Computed values

optB88-vdW on rev-vdW-DF2 geometries predicts that an ordered monolayer of the alkyne C14H26 (R-C≡CH → RCC* + ½ H2, R = dodecyl) on bare Cu(100) substrate (remark: this kind of calculation missed its lab check) has a packing density with the lowest energy per molecule (out of 3.94, 4.51 and 5.26) of 3.94 molecules/nm².